Computed values

Sn2SiGe3 (Cm) by PET-OMat-S (machine-learned potential) -> ΔEf 0.06 eV atom⁻¹